Computed values

Cu2HgGeS2Te2 (C2, monoclinic) (+2% equibiaxial strain in (010)) was studied in DFT (r2SCAN), where its lattice constant a equals 12.77 Å, its cell parameter along the b axis equals 5.697 Å, its cell parameter along the c axis equals 5.963 Å, its density ρ equals 6.133 g/cc, its nearest-neighbor distance averaged over all atoms equals 2.416 Å and its d_min(Te–first shell) equals 2.609 Å. Within hybrid DFT (HSE06), MnCo5P (P4/mmm, tetragonal) is found to have a net spin moment of 1.73 μ_B/atom.